First-principles data

PbGeTi2O6 (P4/mmm)
functional: DFT-PBE
remark: doubtful: it includes the strain energy of another functional's geometry
enthalpy of formation: -2.10 eV per atom